DFT results

* LiGeTe2 (space group P-1): r²SCAN+rVV10 atomic volume 28.3 Å³/atom
* Sr5P3H (space group P63/mcm): r²SCAN+rVV10 minimum Sr–H interatomic distance 2.80 Å, minimum Sr–P interatomic distance 3.00 Å
* Y3Pd2Si3 (space group Cmcm, #63): DFT (r2SCAN) atomic volume 19.6 Å³/atom
* Ag5Fe2F12 (space group C2/m, #12): r²SCAN+U 4d-projected electron count per Ag site in the occupied bands 9.8, band center ε_4d − E_VBM of occupied Ag states -1.32 eV, 3d-projected electron count per Fe site in the occupied bands 5.5, band center ε_3d − E_VBM of occupied Fe states -7.48 eV, 2p-projected electron count per F site in the occupied bands 5.7, band center ε_2p − E_VBM of occupied F states -4.45 eV
* zircon dysprosium orthovanadate: DFT (r2SCAN) 5d-projected electron count per Dy site in the occupied bands 1.1, band center ε_5d − E_VBM of occupied Dy states -2.60 eV, 3d-projected electron count per V site in the occupied bands 2.9, band center ε_3d − E_VBM of occupied V states -3.01 eV, 2p-projected electron count per O site in the occupied bands 4.8, band center ε_2p − E_VBM of occupied O states -1.93 eV
* Zr3Zn3Al (space group Imm2, #44): DFT (r2SCAN) minimum Zn–Al interatomic distance 2.49 Å, NN Zn–Zn separation 2.50 Å, minimum Zr–Zn interatomic distance 2.88 Å
* CsHg3Br7 (space group C2/m, #12): r²SCAN+rVV10 n-type DOS effective mass 0.48 m_e, effective density of states for electrons at T = 300 K 8.4e+18 cm^-3, energy of the next conduction band above the lowest one 1.13 eV, hole effective mass mh* 2.3 m_e, hole DOS mass mdh 5.2 m_e, effective density of states at the valence band edge at 300 K 3e+20 cm^-3
* Cu3Sn (space group I4/mmm, #139): DFT (r2SCAN) real permittivity ε′ at 633 nm -12, imaginary permittivity ε″ at 633 nm 12
* Ba2GaGe (space group P21/m, #11): DFT (r2SCAN) 5p-projected electron count per Ba site in the occupied bands 6.0, centre of gravity of the occupied Ba 5p states with respect to the Fermi energy -14.01 eV, 4s-projected electron count per Ga site in the occupied bands 1.5, centre of gravity of the occupied Ga 4s states with respect to the Fermi energy -5.65 eV, 4p-projected electron count per Ga site in the occupied bands 2.7, centre of gravity of the occupied Ga 4p states with respect to the Fermi energy -1.72 eV
* NdRu2Ge2 (space group I4/mmm, #139): DFT (r2SCAN) 4p-projected electron count per Ge site in the occupied bands 2.7, centre of gravity of the occupied Ge 4p states with respect to the Fermi energy -3.39 eV
* ZnSnAsP (space group I212121): DFT (r2SCAN) minimum Zn–P interatomic distance 2.38 Å, minimum Zn–As interatomic distance 2.46 Å, minimum Sn–P interatomic distance 2.54 Å
* PbTi2O6 (space group C2/m, #12): r²SCAN shifted to the HSE06 gap real part of the refractive index at 589 nm with the electric field 5° off the a axis 2.46, refractive index n for 589 nm light polarised almost normal to the a–b plane 2.57, b-axis refractive index at 589 nm 2.63